Simulation summary

r2SCAN+rVV10 and r2SCAN run on Cd4TeSe3 (space group Pmm2, no. 25) finished: frequency ω of the strongest infrared-active mode = 168 cm^-1, intensity of the strongest infrared line = 285 km/mol, IR intensity summed over all modes = 1219 km/mol, highest LO frequency of the IR-active modes = 201 cm^-1
r²SCAN run on AgRhP2O8 (space group P-1, no. 2) finished: pressure shift rate of the highest-frequency vibrational mode = 3.7 cm-1/GPa, mode gamma of the highest-energy phonon = 0.21, lowest mode gamma of vibrations at 50 cm-1 or higher = 0.0, K0 = 62 GPa